First-principles data

We ran DFT-PBE on WZrO5 (I4mm) and found that its ΔHf is -2.58 eV atom⁻¹.